{"formula": "alpha-SnSe", "sg": "Pnma", "case": "+1.2% shear strain between [100] and [010]", "xc": "r²SCAN+rVV10", "mean nearest-neighbour distance [Å]": 2.755, "minimum first-shell distance around Se [Å]": 2.755, "longest center-to-vertex distance in the Se coordination polyhedron [Å]": 2.776}
{"formula": "cubic Cs2ThBr6 (cesium thorium bromide)", "sg": "Fm-3m", "case": "at the lattice parameters of Cs2ThI6", "xc": "HSE06 hybrid DFT", "mean nearest-neighbour distance [Å]": 3.181, "average first-shell bond length around the Br site [Å]": 2.846}
{"formula": "tetragonal EuCo4As3 (europium cobalt arsenide)", "sg": "P4/mmm", "case": "at the lattice parameters of EuCo4P3", "xc": "DFT (PBEsol)", "mean nearest-neighbour distance [Å]": 2.316, "average first-shell bond length around the As site [Å]": 2.239}
{"formula": "TiNi2Ga", "sg": "P4/mmm", "case": "+1.6% biaxial strain in the (001) plane, other dimensions held", "xc": "r2SCAN meta-GGA", "mean nearest-neighbour distance [Å]": 2.571, "minimum first-shell distance around Ni [Å]": 2.562, "longest center-to-vertex distance in the Ni coordination polyhedron [Å]": 3.070}
{"formula": "tetragonal Zr5TaSi4 (zirconium tantalum silicide)", "sg": "P4/m", "case": "(001) in-plane biaxial strain of +2.4%, no out-of-plane cell relaxation", "xc": "r2SCAN meta-GGA", "mean nearest-neighbour distance [Å]": 2.671, "minimum first-shell distance around Si [Å]": 2.499, "longest center-to-vertex distance in the Si coordination polyhedron [Å]": 2.891}
{"formula": "tetragonal ZrCd2Sb (zirconium cadmium antimonide)", "sg": "I-4m2", "case": "at the lattice parameters of ZrZn2Sb", "xc": "DFT (PBEsol)", "mean nearest-neighbour distance [Å]": 2.811, "average nearest-neighbor distance at the 12-coordinate Cd site [Å]": 2.960}
{"formula": "WC-type NbN", "case": "strained +0.75% in shear between [1-100] and [0001]", "xc": "r2SCAN meta-GGA", "mean nearest-neighbour distance [Å]": 2.222, "minimum first-shell distance around N [Å]": 2.222, "longest center-to-vertex distance in the N coordination polyhedron [Å]": 2.239}
{"formula": "monoclinic Cd2 Lu1 O6 Sb1", "sg": "C2/m", "case": "at the lattice parameters of Ca2LuSbO6", "xc": "r2SCAN meta-GGA", "mean nearest-neighbour distance [Å]": 2.065, "average nearest-neighbor distance at the 5-coordinate Cd site [Å]": 2.362}
{"formula": "monoclinic MnTiVSe4 (manganese titanium vanadium selenide)", "sg": "Cm", "case": "up-up-down-down spin configuration", "xc": "DFT (PBEsol)", "mean nearest-neighbour distance [Å]": 2.492}
{"formula": "orthorhombic Co-Pd-Pt compound CoPdPt", "sg": "Imm2", "case": "at the lattice parameters of CoPdNi", "xc": "DFT (PBEsol)", "mean nearest-neighbour distance [Å]": 2.521, "average nearest-neighbor distance at the 12-coordinate Pt site [Å]": 2.568}
{"formula": "rhombohedral Ti2HfVN4 (titanium hafnium vanadium nitride)", "sg": "R3m", "case": "(0001) in-plane biaxial strain of +3%, no out-of-plane cell relaxation", "xc": "r2SCAN meta-GGA", "mean nearest-neighbour distance [Å]": 2.174, "minimum first-shell distance around V [Å]": 2.141, "longest center-to-vertex distance in the V coordination polyhedron [Å]": 2.188}
{"formula": "monoclinic Ta2Se3 (tantalum selenide)", "sg": "P21/m", "case": "(001) in-plane biaxial strain of +3%, no out-of-plane cell relaxation", "xc": "r2SCAN meta-GGA", "mean nearest-neighbour distance [Å]": 2.591, "minimum first-shell distance around Se [Å]": 2.529, "longest center-to-vertex distance in the Se coordination polyhedron [Å]": 3.300}
{"formula": "rhombohedral KPrS2 (potassium praseodymium sulfide)", "sg": "R-3m", "case": "(0001) in-plane biaxial strain of +1.6%, no out-of-plane cell relaxation", "xc": "DFT (PBEsol)", "remark": "doubtful: the cell may not be fully relaxed", "mean nearest-neighbour distance [Å]": 2.933, "minimum first-shell distance around S [Å]": 2.833, "longest center-to-vertex distance in the S coordination polyhedron [Å]": 2.833}
{"formula": "orthorhombic Sn2PbSi5 (tin lead silicide)", "sg": "Cmm2", "case": "at the lattice parameters of Sn2GeSi5", "xc": "r2SCAN meta-GGA", "mean nearest-neighbour distance [Å]": 2.424, "average nearest-neighbor distance at the 4-coordinate Pb site [Å]": 2.634}
{"formula": "SiO2", "sg": "P6322", "case": "-2.4% uniaxial strain along [0001], other dimensions held", "xc": "HSE06 hybrid DFT", "mean nearest-neighbour distance [Å]": 1.594, "minimum first-shell distance around O [Å]": 1.584, "longest center-to-vertex distance in the O coordination polyhedron [Å]": 1.605}
{"formula": "PbI2 (lead iodide)", "case": "2D sheet, biaxially strained in plane by -0.5%", "xc": "r2SCAN meta-GGA", "mean nearest-neighbour distance [Å]": 3.253, "vertical distance between the top and bottom atoms [Å]": 3.753, "minimum first-shell distance around Pb [Å]": 3.253, "longest center-to-vertex distance in the Pb coordination polyhedron [Å]": 3.253}
{"formula": "PbMgSe2", "sg": "Pmmn", "case": "+3% shear strain between [010] and [100]", "xc": "r²SCAN+rVV10", "mean nearest-neighbour distance [Å]": 2.679, "minimum first-shell distance around Mg [Å]": 2.566, "longest center-to-vertex distance in the Mg coordination polyhedron [Å]": 2.591}
{"formula": "tetragonal PbGe3 (lead germanide)", "sg": "I-42d", "case": "at the lattice parameters of SnGe3", "xc": "r2SCAN meta-GGA", "mean nearest-neighbour distance [Å]": 2.499, "average nearest-neighbor distance at the 4-coordinate Pb site [Å]": 2.680}
{"formula": "rock-salt YN", "sg": "Fm-3m", "case": "+3.38% shear strain between [001] and [110]", "xc": "HSE06 hybrid DFT", "mean nearest-neighbour distance [Å]": 2.441, "minimum first-shell distance around Y [Å]": 2.441, "longest center-to-vertex distance in the Y coordination polyhedron [Å]": 2.441}
{"formula": "rhombohedral As1 S3 Sb3", "sg": "R-3m", "case": "(0001) in-plane biaxial strain of +1.5%, no out-of-plane cell relaxation", "xc": "r²SCAN+D3(BJ)", "mean nearest-neighbour distance [Å]": 2.717, "minimum first-shell distance around Sb [Å]": 2.673, "longest center-to-vertex distance in the Sb coordination polyhedron [Å]": 2.908}
{"formula": "trigonal C4 Si1 Ta2 W1", "sg": "P3m1", "case": "(0001) in-plane biaxial strain of +2.25%, no out-of-plane cell relaxation", "xc": "r2SCAN meta-GGA", "mean nearest-neighbour distance [Å]": 2.006, "minimum first-shell distance around Si [Å]": 1.937, "longest center-to-vertex distance in the Si coordination polyhedron [Å]": 2.007}
{"formula": "cubic Zr-Ta compound ZrTa3", "sg": "Fm-3m", "case": "at the lattice parameters of TiTa3", "xc": "DFT (PBEsol)", "mean nearest-neighbour distance [Å]": 2.823, "average nearest-neighbor distance at the 8-coordinate Zr site [Å]": 2.823}
{"formula": "cubic Cu-Al compound Cu4Al", "sg": "P213", "case": "(001) in-plane biaxial strain of +3%, no out-of-plane cell relaxation", "xc": "r2SCAN meta-GGA", "mean nearest-neighbour distance [Å]": 2.490, "minimum first-shell distance around Al [Å]": 2.405, "longest center-to-vertex distance in the Al coordination polyhedron [Å]": 2.726}
{"formula": "tetragonal Mg-Zr-Zn compound MgZrZn", "sg": "P4/nmm", "case": "strained +3% in shear between [100] and [001]", "xc": "r2SCAN meta-GGA", "mean nearest-neighbour distance [Å]": 2.832, "minimum first-shell distance around Mg [Å]": 2.785, "longest center-to-vertex distance in the Mg coordination polyhedron [Å]": 3.216}